Computed values

compound & case & method & remark & nearest-neighbor distance from the molecule's O to surface W [Å] & nearest-neighbor distance from the molecule's Ru to surface W [Å] & percentage elongation of the most stretched Ru-O bond of the adsorbate [%] & net QTAIM (Bader) charge of the adsorbed species [e] \\
\hline
clean tungsten (110) surface & RuO4 adsorbed, 1.13 nm² cell & r2SCAN+rVV10 & a lower, reacted state exists & 1.83 & 2.57 & 20 & -2.88 \\